DFT results

We ran HSE on the (10-10) surface plane of Fe-Pt compound FePt2 in #189 (d_slab = 19.1 Å) and found that its DOS near E_F (about ±0.2 eV) is 0.409 states/eV per atom, its spin polarization near the Fermi level is -46.90 % and its largest atomic spin magnetic moment is 3.696 μ_B. We ran r²SCAN+rVV10 on Bi substituting for Zr (site 2 of 2) in Zr3CrSe6 in R-3 (1 in 9) and found that its DOS near E_F (about ±0.4 eV) is 0.407 states/eV per atom, its spin polarization near the Fermi level is 16.13 %, its M_tot per cell is 13.41 μ_B and its largest atomic spin magnetic moment is 3.894 μ_B.